Calculated properties

[DFT-PBEsol] ZrTiN2 (C2/m), -1.5% uniaxial strain along [100]: volume = 10.6 Å³/atom
[PET-MAD-S 1.6 (machine-learned potential)] Ag2CuAu3 (P3m1): volume = 16.7 Å³/atom
[MACE-MPA-0 (machine-learned potential)] cubic YOH (F-43m, no. 216): volume = 12.0 Å³/atom
[BEEF-vdW] CrCo2NiN (chromium cobalt nickel nitride) (P4/mmm, no. 123): volume = 10.6 Å³/atom